[RPBE ΔSCF on r2SCAN+rVV10 geometries] bare θ-TaN(0001), ending in Ta, surface Ta atom (bonded to H and 3 N; level with the adsorbate-free surface's top heavy atom; one of 2 alike) beside reacted SiMe3(NMe2) (split into C4H12NSi (on Ta), CH2 (on Ta) and H (on Ta)), at a coverage of 1.12/nm² (remark: its lab check passed, but had no case like this; the surface is metastable, as it has a lower form; other products may be lower): core-level Ta 4f7/2 binding-energy shift (relative to the substrate's own line) = -0.79 eV